Calculated properties

the gas-phase dissociation Si(nBu)F2 → SiF2 + nBu was studied in ωB97M-V//ωB97X-D3(BJ) (remark: not checked against measurements), where its bond dissociation energy at 0 K equals 1.49 eV.
Within ωB97M-V//ωB97X-D3(BJ), the reaction Ge(O)H₂(g) → Ge(O)H(g) + H(g) (remark: not checked against measurements) is found to have a bond dissociation energy at 0 K of 2.87 eV.
the gas-phase dissociation SiH(OSiH3) → Si(OSiH3) + H was studied in CCSD(T)//ωB97X-D3(BJ) (remark: not checked against measurements), where its bond dissociation energy at 0 K equals 3.15 eV.
Within B2GP-PLYP-D3(BJ)//ωB97X-D3(BJ), the gas-phase dissociation Zn(OtBu)2 → Zn(OtBu) + OtBu (remark: not checked against measurements) is found to have a bond dissociation energy at 0 K of 3.77 eV.
the reaction SiHFClBr(g) → SiHFCl(g) + Br(g) was studied in B2GP-PLYP-D3(BJ)//ωB97X-D3(BJ) (remark: not checked against measurements), where its bond dissociation energy at 0 K equals 4.05 eV.
the loss of OH from Rh(OH)₃ to give Rh(OH)₂ in the gas phase was studied in ωB97M-V//ωB97X-D3(BJ) (remark: not checked against measurements; unsure, as CCSD(T) disagrees), where its bond dissociation energy at 0 K equals 2.53 eV.
Within ωB97M-V//ωB97X-D3(BJ), the reaction XeF₄(g) → XeF₃(g) + F(g) (remark: not checked against measurements; unsure, as CCSD(T) disagrees) is found to have a bond dissociation energy at 0 K of 2.15 eV.
Within r²SCAN-D4//ωB97X-D3(BJ), the gas-phase dissociation FeCl2(CO)3 → FeCl2(CO)2 + CO (remark: not checked against measurements; a ground state's spin is unsure) is found to have a bond dissociation energy at 0 K of 0.12 eV.
the gas-phase dissociation Ge(SiMe3)Cl3 → Ge(SiMe3)Cl2 + Cl was studied in ωB97M-V//ωB97X-D3(BJ) (remark: not checked against measurements), where its bond dissociation energy at 0 K equals 3.91 eV.
Within r²SCAN-D4//ωB97X-D3(BJ), the reaction PHF(g) → PH(g) + F(g) (remark: not checked against measurements) is found to have a bond dissociation energy at 0 K of 4.68 eV.
Within CCSD(T)//ωB97X-D3(BJ), the gas-phase dissociation AlCl2(NHMe) → AlCl2 + NHMe (remark: not checked against measurements) is found to have a bond dissociation energy at 0 K of 4.32 eV.
the gas-phase dissociation i-C4H10 → tBu + H (parent molecule: isobutane) was studied in PBE0-D3(BJ)//ωB97X-D3(BJ) (remark: not checked against measurements), where its bond dissociation energy at 0 K equals 3.85 eV.